formula  symmetry  theory  result
Ti9Si2C6  #162  DFT (r2SCAN)  volume 12.6 Å^3/atom
thorium silicate  #230  DFT (r2SCAN)  net magnetization 0.00 Bohr magnetons per atom
Cs2RbAl2AsSe3  Pmn21  r²SCAN+rVV10  volume 33.8 Å^3/atom
La3Sc2Al3O12  Ia-3d  hybrid DFT (HSE06)  theoretical Eg (direct) 5.36 eV; theoretical electronic band gap Eg with SOC included 5.34 eV; calculated density 5.05 g cm⁻³; E_compound − E_competing phases 9 meV/atom
Mn2Ni3Bi4  P42/m  DFT (r2SCAN)  theoretical band gap 0.00 eV
BeRh2S4  #227  DFT (r2SCAN)  shear modulus G 59 GPa; E 152 GPa
EuAl3(20-21)  #194  DFT (r2SCAN)  E_surf 1.02 J/m^2
(C2F4)5(C2IF3)  #1  rev-vdW-DF2  calculated density 2.20 g cm⁻³; E_compound − E_competing phases 409 meV/atom